Simulation summary

Q: What does r2SCAN+rVV10 give for tetragonal ordered Hf0.25Zr0.75As0.0625P0.9375 in I4/mmm, No. 139?
A: The density of electronic states g(E) within roughly 0.4 eV on either side of the Fermi level is 0.430 states/eV per atom.

Q: What does HSEsol give for MgScNi in Cmcm?
A: The calculated energy gap is 0.00 eV.

Task: estimate the hybrid DFT (HSE06) result for a (001) film of LiCaAs (about 8 Å thick, with Ba for the outermost Ca).
Answer: valence band maximum below the vacuum level 1.91 eV

Q: What does DFT (PBEsol) give for a (001)-oriented monoclinic Pb2RuSrO6 surface in P21/c, No. 14 (slab thickness = 8.3 Å)?
A: The work function Φ is 3.95 eV.

Q: What does DFT (PBEsol) give for La substituting for Sr in SrCa2Zn2 in C2/m (1 in 5)?
A: The substitution energy is 0.38 eV.

Q: What does r2SCAN+SOC give for a neutral Au-on-Pd antisite in PdAu2Ag5 in Pbam (32-atom cell, from the pure elements) (remark: doubtful: it includes the strain energy of another functional's geometry)?
A: The defect formation enthalpy ΔHf is 0.22 eV.

Task: estimate the DFT (r2SCAN) result for a (11-20)-oriented AlB2-type Ga2Ba surface in P6/mmm, No. 191 (slab thickness = 8.7 Å).
Answer: surface energy 0.84 J m-2

Task: estimate the DFT (r2SCAN) result for a (110)-oriented cubic GaRh2Mn surface in Fm-3m, No. 225 (slab thickness = 6.3 Å) (remark: doubtful).
Answer: spin polarisation in the vicinity of the Fermi level 46.02 %

Q: What does PET-OMat-S (machine-learned potential) give for tetragonal AgNiCaGe in P4/nmm, No. 129?
A: The bulk modulus B is 53 GPa.

Task: estimate the hybrid DFT (HSE06) result for a neutral missing Sc atom (VSc) (site 2 of 2) in monoclinic GaInScN3 in C2, No. 5 (supercell of 48 atoms).
Answer: calculated maximum bandgap in the neighbourhood of the Fermi energy 2.983 eV and calculated E_LUMO − E_HOMO 0.000 eV

Q: What does hybrid DFT (HSE06) give for a (100)-oriented tetragonal W5NbTa2 surface in I4/mmm, No. 139 (slab thickness = 4.5 Å)?
A: The density of electronic states g(E) within roughly 0.2 eV on either side of the Fermi level is 0.903 states/eV per atom.

Q: What does N12-SX give for a (100)-oriented monoclinic AgYSSe surface in P21, No. 4 (slab thickness = 12.5 Å)?
A: The valence band maximum below the vacuum level is 5.55 eV.